Crystal; Symmetry; Case; Functional; Remark; on-site magnetic moment of Rh in the +2 charge state, integrated over the PAW sphere [Bohr magnetons]; on-site magnetic moment of Rh in the +1 charge state, integrated over the PAW sphere [Bohr magnetons]; on-site magnetic moment of Rh in the 0 charge state, integrated over the PAW sphere [Bohr magnetons]
HZO (HfZrO4); P-1, no. 2; substitutional Rh impurity at the Hf site, ordered phase of the alloy; r²SCAN; the spin is unsure; 1.41; 1.14; 0.72